Within r2SCAN+rVV10, CHKN4O (space group P2_1/c, no. 14) is found to have a bulk elastic modulus of 17 GPa.
Within DFT (r2SCAN), Tl2Cu(CO3)2 (space group P21/c) is found to have a bulk elastic modulus of 27 GPa.
Sr3YRhO6 (space group R-3c, no. 167) was studied in DFT (r2SCAN), where its bulk elastic modulus equals 118 GPa.
CuRhGeS4 (space group Imma, no. 74) was studied in DFT (r2SCAN), where its bulk elastic modulus equals 106 GPa.